## triclinic Cr9Cd3TeS15 in P1, no. 1
HSE06 results
calculated direct band gap: 1.35 eV

## triclinic Ni2Gd2O5 in P-1, no. 2
r2SCAN+U results
calculated direct band gap: 2.29 eV

## CdI2-type SiS2 in P-3m1
r2SCAN+rVV10 results
calculated direct band gap: 2.33 eV

## orthorhombic Cu7O8AsF4 in Fdd2, no. 43
HSE06 results
calculated direct band gap: 1.64 eV

## rhombohedral TcLiN2 in R3m, no. 160
r²SCAN results
calculated direct band gap: 2.23 eV

## triclinic Be5Zn7Si6O24 in P1, no. 1
HSE06 results
calculated direct band gap: 5.80 eV
mass density: 3.87 g/cm3
energy above the lowest-energy combination of other phases: 17 meV atom⁻¹

## triclinic TiAgF6 in P-1, no. 2
HSE06 results
calculated direct band gap: 2.98 eV

## monoclinic Co2Ba2O5 in P21, no. 4
r2SCANh results
calculated direct band gap: 2.35 eV
mass density: 5.73 g/cm3
energy above the lowest-energy combination of other phases: -28 meV atom⁻¹

## rhombohedral WMnN2 in R3m, no. 160
HSE06 results
calculated direct band gap: 1.27 eV

## BaCu3NbO5 in P2221
r²SCAN results
calculated direct band gap: 1.11 eV

## trigonal ScLa2N3 in P3, no. 143
r²SCAN results
calculated direct band gap: 0.71 eV

## orthorhombic GeMoO5 in Pnma, no. 62
r2SCAN+rVV10 results
calculated direct band gap: 2.71 eV